Simulation summary

| formula | system | theory | remark | result |
|---|---|---|---|---|
| adsorbed layer of P atoms on Mo(110) | 1.12 nm² cell | optB88-vdW//rev-vdW-DF2 | - | E_f per adsorbate at 0.9 nm⁻² (average, referenced to PH3(g) and H2(g)) -2.38 eV; E_f per adsorbate at 2.7 nm⁻² (average, referenced to PH3(g) and H2(g)) -2.44 eV; E_f per adsorbate at 5.3 nm⁻² (average, referenced to PH3(g) and H2(g)) -2.15 eV; E_f per adsorbate at 8.0 nm⁻² (average, referenced to PH3(g) and H2(g)) -1.90 eV; E_f per adsorbate at 10.7 nm⁻² (average, referenced to PH3(g) and H2(g)) -1.61 eV; E_f per adsorbate at 12.5 nm⁻² (average, referenced to PH3(g) and H2(g)) -1.43 eV |
| an adlayer of atomic Cl on Si-terminated hexagonal MoSi2(10-11) | 1.07 nm² cell | RPBE//rev-vdW-DF2 | not checked against measurements; the surface itself rearranges; at best metastable in rev-vdW-DF2; may be far too high, as forms that rebuild the surface were set aside | E_f per adsorbate at 13.1 nm⁻² (average, referenced to Cl2(g)) -0.94 eV |
| layer of adsorbed OH on Ni/Si-terminated NiSi(010) (lattice parameters b < a < c) | 1.16 nm² cell | rev-vdW-DF2 | not checked against measurements; the surface itself rearranges; lies above a mixture of thinner and denser layers in rev-vdW-DF2 | E_f per adsorbate at 9.5 nm⁻² (average, referenced to H2O(g) and H2(g)) -1.07 eV |
| adsorbed C2H5 on the (111) surface of iridium | 1.03 nm² cell | r²SCAN+rVV10//rev-vdW-DF2 | - | E_f per adsorbate at 1.0 nm⁻² (average, referenced to CH4(g) and H2(g)) 0.78 eV; E_f per adsorbate at 1.9 nm⁻² (average, referenced to CH4(g) and H2(g)) 0.78 eV; E_f per adsorbate at 2.9 nm⁻² (average, referenced to CH4(g) and H2(g)) 0.78 eV; E_f per adsorbate at 3.9 nm⁻² (average, referenced to CH4(g) and H2(g)) 0.78 eV; E_f per adsorbate at 4.8 nm⁻² (average, referenced to CH4(g) and H2(g)) 0.85 eV; E_f per adsorbate at 5.8 nm⁻² (average, referenced to CH4(g) and H2(g)) 0.94 eV |
| adsorbed SiH on the Si-terminated (112) surface of tetragonal WSi2 | 1.24 nm² cell | r²SCAN+rVV10//rev-vdW-DF2 | not checked against measurements; the surface itself rearranges | E_f per adsorbate at 2.4 nm⁻² (average, referenced to SiH4(g) and H2(g)) -0.36 eV; E_f per adsorbate at 4.8 nm⁻² (average, referenced to SiH4(g) and H2(g)) -0.33 eV; E_f per adsorbate at 10.5 nm⁻² (average, referenced to SiH4(g) and H2(g)) -0.25 eV; E_f per adsorbate at 12.1 nm⁻² (average, referenced to SiH4(g) and H2(g)) -0.18 eV |
| adlayer of TaCp on Si-terminated TaSi2(10-12) | 2.04 nm² cell | r²SCAN+rVV10//rev-vdW-DF2 | not checked against measurements; the surface itself rearranges | mean energy of formation per adsorbate from Ta(s), CH4(g) and H2(g) at 2.0 per nm² 4.20 eV; mean energy of formation per adsorbate from Ta(s), CH4(g) and H2(g) at 2.5 per nm² 4.30 eV; mean energy of formation per adsorbate from Ta(s), CH4(g) and H2(g) at 2.9 per nm² 4.46 eV; mean energy of formation per adsorbate from Ta(s), CH4(g) and H2(g) at 3.4 per nm² 4.67 eV |
| Me-amd-covered Ru(0001) | 1.59 nm² cell, Me-amd: N,N'-dimethylacetamidinate | r²SCAN+rVV10//rev-vdW-DF2 | not checked against measurements; a forced packing, past saturation | integral formation energy per adsorbate at 4.4 nm⁻² coverage, vs. CH4(g), NH3(g) and H2(g) 3.98 eV |
| OH-covered Si-terminated C49-TiSi2(021) surface (cell axes a < c < b) | 1.36 nm² cell | RPBE//rev-vdW-DF2 | not checked against measurements; the surface itself rearranges; lies above a mixture of thinner and denser layers in rev-vdW-DF2 | E_f per adsorbate at 14.7 nm⁻² (average, referenced to H2O(g) and H2(g)) -0.61 eV |
| adsorbed CHC on the Co/Si-terminated (110) surface of CoSi2 | 1.21 nm² cell | optB88-vdW//rev-vdW-DF2 | not checked against measurements; the surface itself rearranges; at best metastable in rev-vdW-DF2 | E_f per adsorbate at 9.9 nm⁻² (average, referenced to CH4(g) and H2(g)) 3.71 eV |
| an adlayer of atomic H on W(110) | 1.14 nm² cell | optB88-vdW//rev-vdW-DF2 | - | E_f per adsorbate at 0.9 nm⁻² (average, referenced to H2(g)) -0.68 eV; E_f per adsorbate at 2.6 nm⁻² (average, referenced to H2(g)) -0.72 eV; E_f per adsorbate at 5.3 nm⁻² (average, referenced to H2(g)) -0.71 eV; E_f per adsorbate at 7.9 nm⁻² (average, referenced to H2(g)) -0.70 eV; E_f per adsorbate at 10.5 nm⁻² (average, referenced to H2(g)) -0.70 eV; E_f per adsorbate at 14.1 nm⁻² (average, referenced to H2(g)) -0.67 eV |
| adsorbed OH on the Al/Ni-terminated (110) surface of NiAl | 0.94 nm² cell | r²SCAN+rVV10//rev-vdW-DF2 | not checked against measurements; the surface itself rearranges; lies above a mixture of thinner and denser layers in rev-vdW-DF2 | E_f per adsorbate at 10.7 nm⁻² (average, referenced to H2O(g) and H2(g)) -0.94 eV |
| adsorbed layer of F atoms on Cu(111) | 0.9 nm² cell | r²SCAN+rVV10//rev-vdW-DF2 | - | E_f per adsorbate at 15.5 nm⁻² (average, referenced to F2(g)) -2.68 eV; E_f per adsorbate at 17.7 nm⁻² (average, referenced to F2(g)) -2.48 eV |